DFT results

Calculations on Pt impurity in orthorhombic IrSi (iridium monosilicide) [Pnma] (Δμ_i ≤ 0 and vacancy E_f ≥ 0 as the only bounds on the rich limits, no limits from other compounds) with PBEsol on r²SCAN geometries (remark: the same calculation in r2SCAN missed its lab check; this route is in doubt) yield an Ir-rich equilibrium activation enthalpy of diffusion via V_Ir, with its most stable site as the zero of energy of 4.92 eV, an activation energy for Si-vacancy-mediated diffusion at equilibrium under Ir-rich conditions, referenced to the most stable site of 4.40 eV, an activation energy for Ir-vacancy-mediated diffusion at equilibrium under Si-rich conditions, referenced to the most stable site of 3.47 eV and a Si-rich equilibrium activation enthalpy of diffusion via V_Si, with its most stable site as the zero of energy of 8.77 eV.
Calculations on V impurity in tetragonal IrO2 (iridium oxide) [P4_2/mnm] (Δμ_i ≤ 0 and vacancy E_f ≥ 0 as the only bounds on the rich limits, no limits from other compounds) with optB86b-vdW on r²SCAN geometries (remark: the same calculation in r2SCAN missed its lab check) yield an Ir-rich equilibrium activation enthalpy of diffusion via V_Ir, with its most stable site as the zero of energy of 6.92 eV and an activation energy for Ir-vacancy-mediated diffusion at equilibrium under O-rich conditions, referenced to the most stable site of 4.09 eV.